DFT results

Crystal  Symmetry  System  Functional  Remark  Result
W3V5  P4/mmm, tetragonal  -  LDA  -  theoretical bandgap energy 0.0 eV
MnAu4  C2/m  -  MACE-MPA-0 (machine-learned potential)  not the ground state  volume per atom 18 Å³ per atom
VMgF6  C2/m, monoclinic  -  HSE06  -  largest on-site spin moment 0.822 Bohr magnetons
HSbS2  C2/m, monoclinic  -  rev-vdW-DF2  without LO-TO splitting  highest-frequency Γ mode without LO–TO splitting 2483 cm⁻¹
SnAg2BeTe4  Ama2, orthorhombic  -  r2SCANh  -  theoretical direct band gap 0.660 eV
ZrMn2CSi  Cmcm, orthorhombic  spin polarization neglected  r2SCAN  -  near-Fermi-level density of states (DOS, window half-width ≈ 0.4 eV) 0.785 states/eV per atom; ΔE vs. FM start 232.2 meV per Mn atom
Mg4FeHf  F-43m, cubic  -  PBEsol  not the ground state  volume per atom 19 Å³ per atom
Al3PtY4  Pmm2, orthorhombic  -  MACE-MPA-0 (machine-learned potential)  without LO-TO splitting  highest-frequency Γ mode without LO–TO splitting 278 cm⁻¹
InSCl  R3m, rhombohedral  -  rev-vdW-DF2  -  shear modulus (VRH average) 9.84 GPa; isotropic Young's modulus in the Voigt–Reuss–Hill (VRH) scheme 25.99 GPa; C11 61.35 GPa; C12 19.74 GPa; C13 10.95 GPa
Al3Cd7  C2/m, monoclinic  -  LDA  doubtful: the k-mesh, or the interpolation on it, may be too coarse  near-Fermi-level density of states (DOS, window half-width ≈ 0.2 eV) 0.342 states/eV per atom
SnInCo2Ir2Hf2  P-4m2, tetragonal  -  r2SCAN  -  volume per atom 17 Å³ per atom
TiSc2N3  Cmmm, orthorhombic  -  TM  doubtful: it includes the strain energy of another functional's geometry  enthalpy of formation -1.9 eV atom⁻¹